- Cs4GeCl6 (R-3c): r2SCAN+rVV10 shifted to the HSE06 gap direct absorption edge (α = 1 μm⁻¹) 4.79 eV, calculated absorption edge offset above Eg 0.05 eV, direct absorption edge (α = 10 μm⁻¹) 5.01 eV, α_direct at λ = 589 nm 0.00 per μm, ideal solar cell efficiency η (thickness L = 0.5 μm, direct absorption) 0.0 %
- BaMgGeS4 (P2_1/m): r2SCAN+rVV10 shifted to the HSE06 gap direct absorption edge (α = 1 μm⁻¹) 3.25 eV, calculated absorption edge offset above Eg 0.38 eV, direct absorption edge (α = 10 μm⁻¹) 4.36 eV, α_direct at λ = 589 nm 0.00 per μm, ideal solar cell efficiency η (thickness L = 0.5 μm, direct absorption) 2.0 %
- Li4HoTm3S8 (R-3m): r2SCAN shifted to the HSE06 gap (remark: 4f levels left out) direct absorption edge (α = 1 μm⁻¹) 3.99 eV, calculated absorption edge offset above Eg 1.06 eV, direct absorption edge (α = 10 μm⁻¹) 4.05 eV, α_direct at λ = 589 nm 0.00 per μm, ideal solar cell efficiency η (thickness L = 0.5 μm, direct absorption) 0.1 %
- KCaI2Br (P2_1/m): r2SCAN+rVV10 shifted to the HSE06 gap direct absorption edge (α = 1 μm⁻¹) 5.29 eV, calculated absorption edge offset above Eg 0.50 eV, direct absorption edge (α = 10 μm⁻¹) 5.65 eV, α_direct at λ = 589 nm 0.00 per μm, ideal solar cell efficiency η (thickness L = 0.5 μm, direct absorption) 0.0 %
- C14H6Ag2N2NiO10 (P-1): r2SCAN+rVV10 shifted to the HSE06 gap direct absorption edge (α = 1 μm⁻¹) 3.60 eV, calculated absorption edge offset above Eg 0.22 eV, direct absorption edge (α = 10 μm⁻¹) 4.05 eV, α_direct at λ = 589 nm 0.00 per μm, ideal solar cell efficiency η (thickness L = 0.5 μm, direct absorption) 1.0 %
- RbCu3O2 (P-3m1): r2SCAN shifted to the HSE06 gap direct absorption edge (α = 1 μm⁻¹) 2.82 eV, calculated absorption edge offset above Eg 0.08 eV, direct absorption edge (α = 10 μm⁻¹) 3.54 eV, α_direct at λ = 589 nm 0.00 per μm, ideal solar cell efficiency η (thickness L = 0.5 μm, direct absorption) 6.4 %
- LiClO4·H2O (C2/c): r2SCAN shifted to the HSE06 gap direct absorption edge (α = 1 μm⁻¹) 8.76 eV, calculated absorption edge offset above Eg 0.74 eV, direct absorption edge (α = 10 μm⁻¹) 9.33 eV, α_direct at λ = 589 nm 0.00 per μm, ideal solar cell efficiency η (thickness L = 0.5 μm, direct absorption) 0.0 %
- C14H18CuN4O14 (P-1): r2SCAN+rVV10 shifted to the HSE06 gap direct absorption edge (α = 1 μm⁻¹) 5.44 eV, calculated absorption edge offset above Eg 1.06 eV, direct absorption edge (α = 10 μm⁻¹) 6.53 eV, α_direct at λ = 589 nm 0.00 per μm, ideal solar cell efficiency η (thickness L = 0.5 μm, direct absorption) 0.0 %
- Er2Cu(SO4)2(TeO3)2 (P-1): r2SCAN shifted to the HSE06 gap (remark: 4f levels left out) direct absorption edge (α = 1 μm⁻¹) 4.70 eV, calculated absorption edge offset above Eg 0.37 eV, direct absorption edge (α = 10 μm⁻¹) 6.57 eV, α_direct at λ = 589 nm 0.00 per μm, ideal solar cell efficiency η (thickness L = 0.5 μm, direct absorption) 0.0 %
- Ra(OH)Br (Pnma): r2SCAN shifted to the HSE06 gap direct absorption edge (α = 1 μm⁻¹) 5.35 eV, calculated absorption edge offset above Eg 0.07 eV, direct absorption edge (α = 10 μm⁻¹) 6.40 eV, α_direct at λ = 589 nm 0.00 per μm, ideal solar cell efficiency η (thickness L = 0.5 μm, direct absorption) 0.0 %
- Rb4PuF10 (P4/m): r2SCAN shifted to the HSE06 gap direct absorption edge (α = 1 μm⁻¹) 5.08 eV, calculated absorption edge offset above Eg 1.32 eV, direct absorption edge (α = 10 μm⁻¹) 5.15 eV, α_direct at λ = 589 nm 0.00 per μm, ideal solar cell efficiency η (thickness L = 0.5 μm, direct absorption) 0.1 %
- Am(BF4)2 (C2/m): r2SCAN shifted to the HSE06 gap direct absorption edge (α = 1 μm⁻¹) 3.87 eV, calculated absorption edge offset above Eg 0.53 eV, direct absorption edge (α = 10 μm⁻¹) 5.09 eV, α_direct at λ = 589 nm 0.00 per μm, ideal solar cell efficiency η (thickness L = 0.5 μm, direct absorption) 0.5 %
- α-Zr(HPO4)2·H2O: r2SCAN+rVV10 shifted to the HSE06 gap direct absorption edge (α = 1 μm⁻¹) 6.90 eV, calculated absorption edge offset above Eg 0.06 eV, direct absorption edge (α = 10 μm⁻¹) 7.01 eV, α_direct at λ = 589 nm 0.00 per μm, ideal solar cell efficiency η (thickness L = 0.5 μm, direct absorption) 0.0 %
- K3ScNp2O9 (P-3m1): r2SCAN shifted to the HSE06 gap direct absorption edge (α = 1 μm⁻¹) 4.05 eV, calculated absorption edge offset above Eg 0.56 eV, direct absorption edge (α = 10 μm⁻¹) 4.13 eV, α_direct at λ = 589 nm 0.00 per μm, ideal solar cell efficiency η (thickness L = 0.5 μm, direct absorption) 0.0 %
- Cs3BiF6 (P21/c): r2SCAN shifted to the HSE06 gap + SOC direct absorption edge (α = 1 μm⁻¹) 5.40 eV, calculated absorption edge offset above Eg 0.00 eV, direct absorption edge (α = 10 μm⁻¹) 5.42 eV, α_direct at λ = 589 nm 0.00 per μm, ideal solar cell efficiency η (thickness L = 0.5 μm, direct absorption) 0.0 %
- KNaCmTaO5 (P4/nmm): r2SCAN shifted to the HSE06 gap direct absorption edge (α = 1 μm⁻¹) 5.21 eV, calculated absorption edge offset above Eg 0.90 eV, direct absorption edge (α = 10 μm⁻¹) 5.99 eV, α_direct at λ = 589 nm 0.00 per μm, ideal solar cell efficiency η (thickness L = 0.5 μm, direct absorption) 0.0 %
- clinopyroxene magnesium metagermanate: r2SCAN shifted to the HSE06 gap direct absorption edge (α = 1 μm⁻¹) 4.82 eV, calculated absorption edge offset above Eg 0.23 eV, direct absorption edge (α = 10 μm⁻¹) 5.91 eV, α_direct at λ = 589 nm 0.00 per μm, ideal solar cell efficiency η (thickness L = 0.5 μm, direct absorption) 0.0 %
- Ca4H6O (P4_2/nmc): r2SCAN shifted to the HSE06 gap direct absorption edge (α = 1 μm⁻¹) 4.32 eV, calculated absorption edge offset above Eg 0.13 eV, direct absorption edge (α = 10 μm⁻¹) 4.83 eV, α_direct at λ = 589 nm 0.00 per μm, ideal solar cell efficiency η (thickness L = 0.5 μm, direct absorption) 0.0 %
- KNpVCl6 (P-31c): r2SCAN+U+rVV10 shifted to the HSE06 gap direct absorption edge (α = 1 μm⁻¹) 4.40 eV, calculated absorption edge offset above Eg 0.63 eV, direct absorption edge (α = 10 μm⁻¹) 5.05 eV, α_direct at λ = 589 nm 0.00 per μm, ideal solar cell efficiency η (thickness L = 0.5 μm, direct absorption) 0.0 %
- Ca3Lu4O9 (R3): r2SCAN shifted to the HSE06 gap direct absorption edge (α = 1 μm⁻¹) 5.49 eV, calculated absorption edge offset above Eg 0.11 eV, direct absorption edge (α = 10 μm⁻¹) 6.26 eV, α_direct at λ = 589 nm 0.00 per μm, ideal solar cell efficiency η (thickness L = 0.5 μm, direct absorption) 0.0 %
- RbSrNpCl6 (P-31c): r2SCAN+rVV10 shifted to the HSE06 gap direct absorption edge (α = 1 μm⁻¹) 5.17 eV, calculated absorption edge offset above Eg 1.29 eV, direct absorption edge (α = 10 μm⁻¹) 5.26 eV, α_direct at λ = 589 nm 0.00 per μm, ideal solar cell efficiency η (thickness L = 0.5 μm, direct absorption) 0.0 %
- Fe2Cr(PO4)3 (R-3c): r2SCAN+U shifted to the HSE06 gap direct absorption edge (α = 1 μm⁻¹) 4.10 eV, calculated absorption edge offset above Eg 0.07 eV, direct absorption edge (α = 10 μm⁻¹) 4.34 eV, α_direct at λ = 589 nm 0.00 per μm, ideal solar cell efficiency η (thickness L = 0.5 μm, direct absorption) 0.0 %
- SrP2O6 (P21/c): r2SCAN shifted to the HSE06 gap direct absorption edge (α = 1 μm⁻¹) 8.10 eV, calculated absorption edge offset above Eg 0.57 eV, direct absorption edge (α = 10 μm⁻¹) 9.35 eV, α_direct at λ = 589 nm 0.00 per μm, ideal solar cell efficiency η (thickness L = 0.5 μm, direct absorption) 0.0 %
- K2CdPt2O6 (C2/m): r2SCAN shifted to the HSE06 gap direct absorption edge (α = 1 μm⁻¹) 3.41 eV, calculated absorption edge offset above Eg 0.23 eV, direct absorption edge (α = 10 μm⁻¹) 3.54 eV, α_direct at λ = 589 nm 0.00 per μm, ideal solar cell efficiency η (thickness L = 0.5 μm, direct absorption) 1.5 %
- Fr3Ca2Cl7 (I4/mmm): r2SCAN+rVV10 shifted to the HSE06 gap direct absorption edge (α = 1 μm⁻¹) 6.41 eV, calculated absorption edge offset above Eg 0.12 eV, direct absorption edge (α = 10 μm⁻¹) 7.24 eV, α_direct at λ = 589 nm 0.00 per μm, ideal solar cell efficiency η (thickness L = 0.5 μm, direct absorption) 0.0 %
- BaSr4Au2O8 (I4/mmm): r2SCAN shifted to the HSE06 gap direct absorption edge (α = 1 μm⁻¹) 4.06 eV, calculated absorption edge offset above Eg 1.04 eV, direct absorption edge (α = 10 μm⁻¹) 4.96 eV, α_direct at λ = 589 nm 0.00 per μm, ideal solar cell efficiency η (thickness L = 0.5 μm, direct absorption) 0.3 %
- PbUNbO6 (P-31c): r2SCAN+U shifted to the HSE06 gap direct absorption edge (α = 1 μm⁻¹) 4.08 eV, calculated absorption edge offset above Eg 1.03 eV, direct absorption edge (α = 10 μm⁻¹) 4.59 eV, α_direct at λ = 589 nm 0.00 per μm, ideal solar cell efficiency η (thickness L = 0.5 μm, direct absorption) 0.6 %
- CuAl2O4 (copper(II) aluminate) (I4_1/amd): r2SCAN shifted to the HSE06 gap direct absorption edge (α = 1 μm⁻¹) 3.17 eV, calculated absorption edge offset above Eg 0.11 eV, direct absorption edge (α = 10 μm⁻¹) 3.21 eV, α_direct at λ = 589 nm 0.00 per μm, ideal solar cell efficiency η (thickness L = 0.5 μm, direct absorption) 2.9 %
- SmErS2Br2 (Pmm2): r2SCAN+rVV10 shifted to the HSE06 gap (remark: 4f levels left out) direct absorption edge (α = 1 μm⁻¹) 4.13 eV, calculated absorption edge offset above Eg 0.45 eV, direct absorption edge (α = 10 μm⁻¹) 4.30 eV, α_direct at λ = 589 nm 0.00 per μm, ideal solar cell efficiency η (thickness L = 0.5 μm, direct absorption) 0.0 %
- C11H13N5O5 (P1): r2SCAN+rVV10 shifted to the HSE06 gap direct absorption edge (α = 1 μm⁻¹) 4.06 eV, calculated absorption edge offset above Eg 0.00 eV, direct absorption edge (α = 10 μm⁻¹) 4.47 eV, α_direct at λ = 589 nm 0.00 per μm, ideal solar cell efficiency η (thickness L = 0.5 μm, direct absorption) 0.0 %
- LaMgB3O7 (Cmme): r2SCAN shifted to the HSE06 gap direct absorption edge (α = 1 μm⁻¹) 6.13 eV, calculated absorption edge offset above Eg 0.03 eV, direct absorption edge (α = 10 μm⁻¹) 6.88 eV, α_direct at λ = 589 nm 0.00 per μm, ideal solar cell efficiency η (thickness L = 0.5 μm, direct absorption) 0.0 %
- Pb2HgS2I2 (C2/m): r2SCAN+rVV10 shifted to the HSE06 gap direct absorption edge (α = 1 μm⁻¹) 2.98 eV, calculated absorption edge offset above Eg 0.13 eV, direct absorption edge (α = 10 μm⁻¹) 3.24 eV, α_direct at λ = 589 nm 0.00 per μm, ideal solar cell efficiency η (thickness L = 0.5 μm, direct absorption) 4.6 %